## ordered Mg0.5Zn0.5O [Pmmn], +1.2% uniaxial strain along [001]
rigid-ion Morse (force field) results
energy relative to the unstrained cell: 1.103 meV/atom
uniaxial stress, positive in tension: 3.144 GPa